WC-type HfS (space group P-6m2), (11-20) surface, 6.7 Å film by r²SCAN+SOC → electronic DOS in a window of about ±0.2 eV centered on the Fermi energy 0.545 states/eV per atom
Ir2Co3Ag(11-20) surface (space group P3m1), film thickness 8.0 Å by PBEsol → electronic DOS in a window of about ±0.2 eV centered on the Fermi energy 1.199 states/eV per atom, spin polarisation in the vicinity of the Fermi level -25.63 %, largest local magnetic moment (spin contribution) 1.940 Bohr magnetons
Zr2ZnIn(110) surface (space group P4/mmm), film thickness 4.3 Å by r2SCAN → electronic DOS in a window of about ±0.2 eV centered on the Fermi energy 1.625 states/eV per atom
Ni4ZnAl(100) surface (space group C2/m), film thickness 15.3 Å by WC → electronic DOS in a window of about ±0.2 eV centered on the Fermi energy 0.928 states/eV per atom
IrB, (100) film, about 8 Å thick, with Rh for the outermost Ir by HSE03 → electronic DOS in a window of about ±0.2 eV centered on the Fermi energy 0.431 states/eV per atom
TbAg2Si2 (space group I4/mmm) by r2SCAN → electronic DOS in a window of about ±0.2 eV centered on the Fermi energy 0.804 states/eV per atom, spin polarisation in the vicinity of the Fermi level -75.51 %, largest local magnetic moment (spin contribution) 5.809 Bohr magnetons
ScHfAu4 (space group C2/m), (010) surface, 8.8 Å film by r²SCAN+SOC → electronic DOS in a window of about ±0.2 eV centered on the Fermi energy 0.453 states/eV per atom
Pd8CuGe2(001) surface (space group Immm), film thickness 11.5 Å by HSE06 → electronic DOS in a window of about ±0.2 eV centered on the Fermi energy 0.222 states/eV per atom
Ni3Au2CuSn6(10-10) surface (space group P-3m1), film thickness 3.5 Å by r2SCAN → electronic DOS in a window of about ±0.2 eV centered on the Fermi energy 0.599 states/eV per atom
NbMo2S5Se (space group Cm) by r²SCAN+D3(BJ) → electronic DOS in a window of about ±0.2 eV centered on the Fermi energy 0.301 states/eV per atom
Sc3Ga(111) surface (space group Pm-3m), film thickness 10.0 Å by r²SCAN+SOC → electronic DOS in a window of about ±0.2 eV centered on the Fermi energy 1.446 states/eV per atom
ScVB4 (space group P6/mmm), (11-20) surface, 9.1 Å film by r2SCAN → electronic DOS in a window of about ±0.2 eV centered on the Fermi energy 0.291 states/eV per atom
HfCu2In(110) surface (space group Fm-3m), film thickness 4.5 Å by BEEF-vdW → electronic DOS in a window of about ±0.2 eV centered on the Fermi energy 0.715 states/eV per atom
TaCo3 (space group P63/mmc) by HSE06 → electronic DOS in a window of about ±0.2 eV centered on the Fermi energy 0.520 states/eV per atom
VNi2Ge (space group P21/m) by r2SCAN → electronic DOS in a window of about ±0.2 eV centered on the Fermi energy 0.682 states/eV per atom
Hf4GaGeC2(11-20) surface (space group P-6m2), film thickness 4.9 Å by HISS → electronic DOS in a window of about ±0.2 eV centered on the Fermi energy 0.487 states/eV per atom